Simulation summary

r2SCAN ΔSCF on r2SCAN+rVV10 geometries run on bare C54-TiSi2(001), surface Ti atom (bonded to 7 Si, and to O and C of the adsorbate; level with the adsorbate-free surface's top heavy atom) beside reacted Mo(CO)6 (split into C6MoO5 (on Si and Ti) and O (on Si and Ti)), coverage 0.64 per nm² (remark: its lab check passed, but had no case like this; the thin slab distorts; the surface is metastable, as it has a lower form; other products may be lower) finished: Ti 2p3/2 relative binding energy (substrate line set to zero) = 0.67 eV, Ti 2p3/2 CLS in the initial-state approximation, relative to the substrate peak = 1.07 eV, Ti 2p3/2 final-state shift vs. the substrate line = -0.40 eV